DFT results

* ZrPd2Cu (Pmmn), (100) surface, 9.1 Å film: LDA DOS near EF (about ±0.2 eV) 0.552 states/eV per atom
* SrNiAl2 (Cmcm, No. 63), (001) surface, 10.7 Å thick layer: HSE06 (remark: doubtful) DOS near EF (about ±0.2 eV) 0.445 states/eV per atom
* In2PSb (P21/m, No. 11), (010) surface, 8.3 Å thick layer: PBEsol (remark: doubtful) DOS near EF (about ±0.2 eV) 0.364 states/eV per atom
* TaPd6Cu5 (Cmmm, No. 65), (010) surface, 17.6 Å thick layer: PBEsol DOS near EF (about ±0.2 eV) 0.322 states/eV per atom
* FePd6Zn5 (C2/m, No. 12), (100) surface, 6.5 Å thick layer: HSE06 DOS near EF (about ±0.2 eV) 0.294 states/eV per atom, spin polarization near the Fermi level -6.18 %, max. atomic spin moment ms 3.624 μB
* MgYAl4 (P-3m1, No. 164), (10-10) surface, 9.5 Å thick layer: r2SCAN+rVV10+SOC DOS near EF (about ±0.2 eV) 0.525 states/eV per atom
* RhPt2Zn, thin (100)-oriented layer, ~8 Å slab cut parallel to {110} of the tetragonal parent structure, with Pd occupying the outermost Pt sites: LDA DOS near EF (about ±0.2 eV) 1.027 states/eV per atom
* MgLaCuGa2 (I-4m2, No. 119), (100) surface, 4.3 Å thick layer: r²SCAN DOS near EF (about ±0.2 eV) 0.768 states/eV per atom
* TiZnGa (P-6m2, No. 187), (11-20) surface, 4.2 Å thick layer: HSE06 DOS near EF (about ±0.2 eV) 0.932 states/eV per atom
* V5Mo7 (C2/m, No. 12), (100) surface, 19.4 Å thick layer: PBEsol DOS near EF (about ±0.2 eV) 0.741 states/eV per atom
* MnCoGe (P63/mmc, No. 194), (10-10) surface, 3.5 Å thick layer: PBEsol+SOC DOS near EF (about ±0.2 eV) 1.053 states/eV per atom, max. atomic spin moment ms 2.907 μB, maximum absolute m_orb over all atomic sites 0.062 μB
* ZrV2Ga4 (I4/mmm), (101) surface, 4.0 Å film: r2SCAN+D3(BJ)-ATM DOS near EF (about ±0.2 eV) 0.935 states/eV per atom
* Ti5Cu (Cmmm, No. 65), (100) surface, 4.0 Å thick layer: HSE06 DOS near EF (about ±0.2 eV) 0.715 states/eV per atom
* Mg8Bi (I4/mmm, No. 139): WC DOS near EF (about ±0.2 eV) 0.403 states/eV per atom
* Sc4Rh2CuZn (R-3m, No. 166), (10-10) surface, 6.6 Å thick layer: HSE06 DOS near EF (about ±0.2 eV) 0.540 states/eV per atom
* NaZrS2 (R-3m), (11-20) surface, 3.6 Å film: r2SCAN+SOC DOS near EF (about ±0.2 eV) 0.903 states/eV per atom